Na6SbO5I in F-43m, #216 / r²SCAN shifted to the HSE06 gap / direct absorption onset at α = 10 μm⁻¹: 4.14 eV / direct optical absorption coefficient α at λ = 589 nm: 0.00 per μm / ideal solar conversion efficiency of a 0.5 micron thick PV cell without phonon-assisted absorption: 4.5 %
KSbF6 in Ia-3 / r²SCAN shifted to the HSE06 gap / direct absorption onset at α = 10 μm⁻¹: 8.45 eV / direct optical absorption coefficient α at λ = 589 nm: 0.00 per μm / ideal solar conversion efficiency of a 0.5 micron thick PV cell without phonon-assisted absorption: 0.0 %
perovskite CaCoH3 / r²SCAN shifted to the HSE06 gap / direct absorption onset at α = 10 μm⁻¹: 4.35 eV / direct optical absorption coefficient α at λ = 589 nm: 0.00 per μm / ideal solar conversion efficiency of a 0.5 micron thick PV cell without phonon-assisted absorption: 0.4 %
Fr2NiH6 in Fm-3m, #225 / r²SCAN shifted to the HSE06 gap / direct absorption onset at α = 10 μm⁻¹: 4.99 eV / direct optical absorption coefficient α at λ = 589 nm: 0.00 per μm / ideal solar conversion efficiency of a 0.5 micron thick PV cell without phonon-assisted absorption: 0.0 %
high-temperature yttrium(III) borohydride / r²SCAN shifted to the HSE06 gap / direct absorption onset at α = 10 μm⁻¹: 6.06 eV / direct optical absorption coefficient α at λ = 589 nm: 0.00 per μm / ideal solar conversion efficiency of a 0.5 micron thick PV cell without phonon-assisted absorption: 0.0 %
KNa3Pa4O12 in Im-3 / r²SCAN shifted to the HSE06 gap / direct absorption onset at α = 10 μm⁻¹: 5.82 eV / direct optical absorption coefficient α at λ = 589 nm: 0.00 per μm / ideal solar conversion efficiency of a 0.5 micron thick PV cell without phonon-assisted absorption: 0.0 %
perchlorotrisilane in F-43c, #219 / r²SCAN+rVV10 shifted to the HSE06 gap / direct absorption onset at α = 10 μm⁻¹: 5.90 eV / direct optical absorption coefficient α at λ = 589 nm: 0.00 per μm / ideal solar conversion efficiency of a 0.5 micron thick PV cell without phonon-assisted absorption: 0.0 %
In3Al5O12 in Ia-3d / r²SCAN shifted to the HSE06 gap / direct absorption onset at α = 10 μm⁻¹: 5.23 eV / direct optical absorption coefficient α at λ = 589 nm: 0.00 per μm / ideal solar conversion efficiency of a 0.5 micron thick PV cell without phonon-assisted absorption: 0.0 %
RbK2IrH6 in Fm-3m, #225 / r²SCAN shifted to the HSE06 gap / direct absorption onset at α = 10 μm⁻¹: 5.86 eV / direct optical absorption coefficient α at λ = 589 nm: 0.00 per μm / ideal solar conversion efficiency of a 0.5 micron thick PV cell without phonon-assisted absorption: 0.0 %
RbK4Np3O12 in Im-3m, #229 / r²SCAN shifted to the HSE06 gap / direct absorption onset at α = 10 μm⁻¹: 4.25 eV / direct optical absorption coefficient α at λ = 589 nm: 0.00 per μm / ideal solar conversion efficiency of a 0.5 micron thick PV cell without phonon-assisted absorption: 0.2 %
IrPS in P213, #198 / r²SCAN shifted to the HSE06 gap / direct absorption onset at α = 10 μm⁻¹: 3.32 eV / direct optical absorption coefficient α at λ = 589 nm: 0.00 per μm / ideal solar conversion efficiency of a 0.5 micron thick PV cell without phonon-assisted absorption: 2.3 %
KRaGdWO6 in F-43m, #216 / r²SCAN shifted to the HSE06 gap / direct absorption onset at α = 10 μm⁻¹: 4.55 eV / direct optical absorption coefficient α at λ = 589 nm: 0.00 per μm / ideal solar conversion efficiency of a 0.5 micron thick PV cell without phonon-assisted absorption: 0.0 %
AuCrO4 in P21/m, #11 / r²SCAN+U shifted to the HSE06 gap / direct absorption onset at α = 10 μm⁻¹: 1.13 eV / ideal solar conversion efficiency of a 0.5 micron thick PV cell without phonon-assisted absorption: 32.6 %
Cs4CaCd3Br12 in Im-3m, #229 / r²SCAN+rVV10 shifted to the HSE06 gap / direct absorption onset at α = 10 μm⁻¹: 4.41 eV / direct optical absorption coefficient α at λ = 589 nm: 0.00 per μm / ideal solar conversion efficiency of a 0.5 micron thick PV cell without phonon-assisted absorption: 1.7 %
Li5InCl8 in F-43m, #216 / r²SCAN shifted to the HSE06 gap / direct absorption onset at α = 10 μm⁻¹: 5.93 eV / direct optical absorption coefficient α at λ = 589 nm: 0.00 per μm / ideal solar conversion efficiency of a 0.5 micron thick PV cell without phonon-assisted absorption: 0.0 %
BaSr7Mo8O24 in P2, #3 / r²SCAN+U shifted to the HSE06 gap / direct absorption onset at α = 10 μm⁻¹: 1.68 eV
K3BiS3 in P213 / r²SCAN+rVV10 shifted to the HSE06 gap / direct absorption onset at α = 10 μm⁻¹: 3.46 eV / direct optical absorption coefficient α at λ = 589 nm: 0.00 per μm / ideal solar conversion efficiency of a 0.5 micron thick PV cell without phonon-assisted absorption: 1.6 %
Cs2LiY(BH4)6 in Fm-3, #202 / r²SCAN shifted to the HSE06 gap / direct absorption onset at α = 10 μm⁻¹: 6.44 eV / direct optical absorption coefficient α at λ = 589 nm: 0.00 per μm / ideal solar conversion efficiency of a 0.5 micron thick PV cell without phonon-assisted absorption: 0.0 %
Fr2NaVCl6 in Fm-3m, #225 / r²SCAN+U+rVV10 shifted to the HSE06 gap / direct absorption onset at α = 10 μm⁻¹: 4.52 eV / direct optical absorption coefficient α at λ = 589 nm: 0.00 per μm / ideal solar conversion efficiency of a 0.5 micron thick PV cell without phonon-assisted absorption: 1.2 %
Rb2NaIrH6 in Fm-3m, #225 / r²SCAN shifted to the HSE06 gap / direct absorption onset at α = 10 μm⁻¹: 4.87 eV / direct optical absorption coefficient α at λ = 589 nm: 0.00 per μm / ideal solar conversion efficiency of a 0.5 micron thick PV cell without phonon-assisted absorption: 0.0 %
Li4FeIrO6 in C2, #5 / r²SCAN+U shifted to the HSE06 gap / direct absorption onset at α = 10 μm⁻¹: 1.54 eV
Rb2LiPuCl6 in Fm-3m, #225 / r²SCAN+rVV10 shifted to the HSE06 gap / direct absorption onset at α = 10 μm⁻¹: 6.28 eV / direct optical absorption coefficient α at λ = 589 nm: 0.00 per μm / ideal solar conversion efficiency of a 0.5 micron thick PV cell without phonon-assisted absorption: 0.0 %
beryllia in Pm-3n, #223 / r²SCAN shifted to the HSE06 gap / direct absorption onset at α = 10 μm⁻¹: 9.24 eV / direct optical absorption coefficient α at λ = 589 nm: 0.00 per μm / ideal solar conversion efficiency of a 0.5 micron thick PV cell without phonon-assisted absorption: 0.0 %
Cs2BaPbF6 in Fm-3m, #225 / r²SCAN shifted to the HSE06 gap / direct absorption onset at α = 10 μm⁻¹: 6.09 eV / direct optical absorption coefficient α at λ = 589 nm: 0.00 per μm / ideal solar conversion efficiency of a 0.5 micron thick PV cell without phonon-assisted absorption: 0.0 %
elpasolite Cs2KYbF6 / r²SCAN shifted to the HSE06 gap / direct absorption onset at α = 10 μm⁻¹: 10.33 eV / direct optical absorption coefficient α at λ = 589 nm: 0.00 per μm / ideal solar conversion efficiency of a 0.5 micron thick PV cell without phonon-assisted absorption: 0.0 %
Rb4AcNp3O12 in Im-3m, #229 / r²SCAN shifted to the HSE06 gap / direct absorption onset at α = 10 μm⁻¹: 3.26 eV / direct optical absorption coefficient α at λ = 589 nm: 0.00 per μm / ideal solar conversion efficiency of a 0.5 micron thick PV cell without phonon-assisted absorption: 3.8 %
antifluorite dilithium telluride in Fm-3m, #225 / r²SCAN shifted to the HSE06 gap / direct absorption onset at α = 10 μm⁻¹: 4.55 eV / direct optical absorption coefficient α at λ = 589 nm: 0.00 per μm / ideal solar conversion efficiency of a 0.5 micron thick PV cell without phonon-assisted absorption: 0.0 %
Np2BrF6 in C2/m / r²SCAN shifted to the HSE06 gap / direct absorption onset at α = 10 μm⁻¹: 0.34 eV / direct optical absorption coefficient α at λ = 589 nm: 3.5 per μm / ideal solar conversion efficiency of a 0.5 micron thick PV cell without phonon-assisted absorption: 1.9 %
Mg6CrO8 in Fm-3m, #225 / r²SCAN+U shifted to the HSE06 gap / direct absorption onset at α = 10 μm⁻¹: 3.14 eV / direct optical absorption coefficient α at λ = 589 nm: 0.00 per μm / ideal solar conversion efficiency of a 0.5 micron thick PV cell without phonon-assisted absorption: 4.5 %
K2NaFeCl6 in Fm-3m, #225 / r²SCAN+U+rVV10 shifted to the HSE06 gap / direct absorption onset at α = 10 μm⁻¹: 3.57 eV / direct optical absorption coefficient α at λ = 589 nm: 0.00 per μm / ideal solar conversion efficiency of a 0.5 micron thick PV cell without phonon-assisted absorption: 2.3 %
CaHg3F8 in Pm-3m, #221 / r²SCAN shifted to the HSE06 gap / direct absorption onset at α = 10 μm⁻¹: 5.19 eV / direct optical absorption coefficient α at λ = 589 nm: 0.00 per μm / ideal solar conversion efficiency of a 0.5 micron thick PV cell without phonon-assisted absorption: 0.0 %
Na6RhF12 in P-1 / r²SCAN shifted to the HSE06 gap / direct absorption onset at α = 10 μm⁻¹: 0.79 eV / ideal solar conversion efficiency of a 0.5 micron thick PV cell without phonon-assisted absorption: 21.5 %